## non-crystalline In–Ga–Zn oxide with [In]:[Ga]:[Zn] = 1:1:2, O atom (neighbours Ga at 1.82 Å (which has 4 O), Zn at 1.92 Å (4 O), Zn at 1.95 Å (3 O); 3.47 Å from the defect) at an O vacancy (charge 0; the missing O was bonded to 2 In and 2 Zn; nearest metals Zn at 1.7 Å, In at 2.2 Å, In at 2.6 Å, Zn at 3.0 Å and Ga at 3.1 Å)
r2SCAN with a full core hole results
remark: such values missed their lab check; a learned potential made the glass
defect-induced shift of the same atom's O K-edge onset: -0.25 eV
change in oxygen K-edge X-ray absorption centroid energy from that of the same atom without the defect: 0.67 eV

## amorphous InGaZnO4 (cooled at 270 K/ps), O atom (of a hydroxyl; neighbours Ga at 1.87 Å (which has 4 O), In at 2.26 Å (6 O); H at 0.983 Å; 0.98 Å from the defect) at interstitial H (charge +1; as a hydroxyl; nearest metals Ga at 2.4 Å, Ga at 2.6 Å, In at 2.7 Å, In at 2.8 Å and Ga at 2.9 Å)
LAK with a full core hole on r2SCAN geometries results
remark: such values missed their lab check; a learned potential made the glass
defect-induced shift of the same atom's O K-edge onset: 2.21 eV
change in oxygen K-edge X-ray absorption centroid energy from that of the same atom without the defect: 1.07 eV

## indium gallium oxide (amorphous, 1 In per 1 Ga), O atom (neighbours Ga at 1.86 Å (which has 5 O), Ga at 1.88 Å (6 O), In at 2.07 Å (4 O); 3.52 Å from the defect) at an O vacancy (charge 0; the missing O was bonded to 1 In and 3 Ga; nearest metals In at 1.5 Å, Ga at 1.6 Å, Ga at 2.7 Å, Ga at 2.7 Å and Ga at 3.1 Å)
r2SCAN with half a core hole results
remark: such values missed their lab check; a learned potential made the glass; includes a lasting rearrangement of the glass
defect-induced shift of the same atom's O K-edge onset: 0.10 eV
change in oxygen K-edge X-ray absorption centroid energy from that of the same atom without the defect: 0.08 eV

## non-crystalline In–Ga–Zn oxide with [In]:[Ga]:[Zn] = 4:2:3, O atom (neighbours Zn at 1.93 Å (which has 4 O), Zn at 2.06 Å (4 O), Zn at 2.07 Å (4 O), In at 2.18 Å (5 O); 2.58 Å from the defect) at an O vacancy (charge +2; the missing O was bonded to 2 In and 2 Zn; nearest metals In at 2.2 Å, Zn at 2.3 Å, Zn at 2.4 Å, In at 2.5 Å and In at 3.4 Å)
r2SCAN with half a core hole results
remark: such values missed their lab check; a learned potential made the glass
defect-induced shift of the same atom's O K-edge onset: 0.12 eV
change in oxygen K-edge X-ray absorption centroid energy from that of the same atom without the defect: -0.01 eV

## non-crystalline In–Ga–Zn oxide with [In]:[Ga]:[Zn] = 2:1:1, O atom (neighbours Zn at 1.86 Å (which has 3 O), In at 2.19 Å (5 O), In at 2.28 Å (5 O), In at 2.47 Å (6 O); 3.86 Å from the defect) at an O vacancy (charge 0; the missing O was bonded to 3 In and 1 Ga; nearest metals In at 1.5 Å, In at 1.9 Å, Ga at 2.4 Å, In at 2.8 Å and Zn at 3.2 Å)
LAK with a full core hole on r2SCAN geometries results
remark: such values missed their lab check; a learned potential made the glass; includes a lasting rearrangement of the glass
defect-induced shift of the same atom's O K-edge onset: 0.24 eV
change in oxygen K-edge X-ray absorption centroid energy from that of the same atom without the defect: -0.50 eV

## amorphous In2O3, O atom (neighbours In at 2.07 Å (which has 4 O), In at 2.13 Å (4 O), In at 2.26 Å (5 O), In at 2.29 Å (5 O); 3.95 Å from the defect) at an O vacancy (charge +2; the missing O was bonded to 4 In; nearest metals In at 2.2 Å, In at 2.3 Å, In at 2.3 Å, In at 2.7 Å and In at 3.6 Å)
r2SCAN with a full core hole results
remark: such values missed their lab check; a learned potential made the glass; includes a lasting rearrangement of the glass
defect-induced shift of the same atom's O K-edge onset: 0.05 eV
change in oxygen K-edge X-ray absorption centroid energy from that of the same atom without the defect: -0.20 eV

## non-crystalline In–Ga–Zn oxide with [In]:[Ga]:[Zn] = 2:1:2, O atom (of a hydroxyl; neighbours Zn at 1.97 Å (which has 5 O), In at 2.25 Å (6 O); H at 0.983 Å; 0.98 Å from the defect) at interstitial H (charge +1; as a hydroxyl; nearest metals Ga at 2.3 Å, Zn at 2.5 Å, In at 2.5 Å, Ga at 2.6 Å and Zn at 2.9 Å)
LAK with a full core hole on r2SCAN geometries results
remark: such values missed their lab check; a learned potential made the glass
defect-induced shift of the same atom's O K-edge onset: 1.84 eV
change in oxygen K-edge X-ray absorption centroid energy from that of the same atom without the defect: 0.90 eV

## indium zinc oxide (amorphous, 1 In per 1 Zn), O atom (of a hydroxyl; neighbours Zn at 1.96 Å (which has 5 O), Zn at 2.05 Å (4 O), In at 2.25 Å (5 O); H at 0.976 Å; 0.98 Å from the defect) at interstitial H (charge +1; as a hydroxyl; nearest metals Zn at 2.3 Å, Zn at 2.5 Å, In at 2.7 Å, Zn at 2.7 Å and In at 2.9 Å)
LAK with a full core hole on r2SCAN geometries results
remark: such values missed their lab check; a learned potential made the glass; includes a lasting rearrangement of the glass
defect-induced shift of the same atom's O K-edge onset: 2.07 eV
change in oxygen K-edge X-ray absorption centroid energy from that of the same atom without the defect: 0.98 eV

## non-crystalline In–Ga–Zn oxide with [In]:[Ga]:[Zn] = 4:1:1, O atom (neighbours Ga at 1.90 Å (which has 6 O), Zn at 1.96 Å (5 O), In at 2.02 Å (5 O); 3.18 Å from the defect) at an O vacancy (charge +2; the missing O was bonded to 3 In and 1 Zn; nearest metals In at 2.4 Å, In at 2.6 Å, Zn at 2.6 Å, In at 2.7 Å and In at 3.3 Å)
r2SCAN with half a core hole results
remark: such values missed their lab check; a learned potential made the glass
defect-induced shift of the same atom's O K-edge onset: -0.82 eV
change in oxygen K-edge X-ray absorption centroid energy from that of the same atom without the defect: 0.80 eV